AlH$_{2}$ on Al$_{3}$Ta(110) with Al termination and an Ta precoverage of 17.9 per nm² (slab cell with a surface area of 1.4 nm²) was studied in optB88-vdW//rev-vdW-DF2 (remark: the same calculation in rev-vdW-DF2 missed its lab check on clean surfaces; an adsorbed state may be short-lived), where its ΔE$_{form}$ with Al(s) and H$_{2}$(g) as reference states equals -2.27 eV and its change in adsorbate binding energy from the clean surface (positive = weakened, negative = strengthened) equals -2.06 eV.
Within r²SCAN, an As monovacancy near the interface of HfO$_{2}$-capped, Ga-terminated GaAs(001) (7.6 Å into the GaAs from interface 1, the upper cation-terminated (001) face of GaAs against HfO2, at a site bonded to 4 Ga, Fermi level at the VBM of GaAs, against grey As) (remark: one site in one model; the defect moves or rebonds away from this site; not checked against measurements) is found to have a defect formation energy in charge state -3 of 5.58 eV.